Calculations on ScTi2Ir3 (space group P4/mmm, No. 123) with r²SCAN yield a DOS at the Fermi level (SOC included) of 0.63 per eV per atom and an E_coh (SOC) of 6.40 eV/atom.